With r²SCAN, we obtain for Ag4In [No. 166] a formation energy of 0.0 eV atom⁻¹.
With r2SCAN+rVV10, we obtain for a neutral Ba vacancy in BaSn2F5I [No. 51] (36-atom cell) (remark: doubtful: the moment doesn't fit the electron count, so bands are partly filled on this k-mesh) a total spin moment ms of the cell of 1.333 μ_B and a maximum local spin moment of 0.236 μ_B.